We ran PBE+D3(BJ) on a neutral Se-on-W antisite (next to 2 S and 4 Se) in NbW3S4Se4 (space group Pm, No. 6) (vs. pure elements, 24 atoms/cell) and found that its defect formation energy is 5.04 eV. We ran DFT (r2SCAN) on the neutral Sb vacancy in LiSb (space group P4/mmm, No. 123) (Li-rich limit, 32-atom supercell) (remark: doubtful) and found that its defect formation energy is -0.62 eV. We ran DFT-PBE on a neutral Hf-on-Sn antisite (site 2 of 2) in HfSn3O8 (space group Cmmm, No. 65) (vs. pure elements, 24 atoms/cell) and found that its defect formation energy is -5.81 eV. We ran DFT-PBE on the neutral Ni vacancy in Ru2RhNiAl4 (space group R-3m, No. 166) (vs. pure elements, 32 atoms/cell) and found that its defect formation energy is 2.06 eV.